{"compound": "transfer of one acetylacetonate ligand from adsorbed Ru(acac)3 to the Ru(10-15) surface to leave adsorbed Ru(acac)2", "system": "acac: acetylacetonate", "method": "harmonic transition-state theory on optB88-vdW//rev-vdW-DF2", "remark": "the same calculation in rev-vdW-DF2 missed its lab check on barriers; the barrier may be too low, as DFT didn't follow the whole path; the barrier may be far too high, as the path may not begin at the reactant's lowest pose", "log10 of the forward rate constant in s⁻¹ at 200 °C": 5.5, "log10 of the forward rate constant in s⁻¹ at 300 °C": 6.7, "log10 of the forward rate constant in s⁻¹ at 400 °C": 7.6, "common logarithm of the rate constant of the back reaction in s⁻¹ per site, at 300 °C and unit coverages": -7.1, "log10 of the reactive sticking coefficient at 300 °C": 0.0}
{"compound": "reaction IrO(EtCp)* → Ir(EtCp)* + O* on Ir(111)", "method": "harmonic transition-state theory on optB88-vdW//rev-vdW-DF2", "remark": "the same calculation in rev-vdW-DF2 missed its lab check on barriers", "log10 of the forward rate constant in s⁻¹ at 200 °C": 9.6, "log10 of the forward rate constant in s⁻¹ at 300 °C": 10.4, "log10 of the forward rate constant in s⁻¹ at 400 °C": 10.9, "common logarithm of the rate constant of the back reaction in s⁻¹ per site, at 300 °C and unit coverages": 6.3}
{"compound": "COH* → OH* + C* step on the Al-terminated (001) facet of θ-CuAl2", "method": "harmonic transition-state theory on r2SCAN+rVV10//rev-vdW-DF2", "remark": "the same calculation in rev-vdW-DF2 missed its lab check on barriers", "log10 of the forward rate constant in s⁻¹ at 200 °C": 9.2, "log10 of the forward rate constant in s⁻¹ at 300 °C": 9.7, "log10 of the forward rate constant in s⁻¹ at 400 °C": 10.2, "common logarithm of the rate constant of the back reaction in s⁻¹ per site, at 300 °C and unit coverages": -5.9}
{"compound": "CC(O)O(a) → CCO(a) + O(a) on the Cu(111) facet", "method": "harmonic transition-state theory on optB88-vdW//rev-vdW-DF2", "remark": "the same calculation in rev-vdW-DF2 missed its lab check on barriers", "log10 of the forward rate constant in s⁻¹ at 200 °C": 9.6, "log10 of the forward rate constant in s⁻¹ at 300 °C": 10.2, "log10 of the forward rate constant in s⁻¹ at 400 °C": 10.6, "common logarithm of the rate constant of the back reaction in s⁻¹ per site, at 300 °C and unit coverages": 2.1}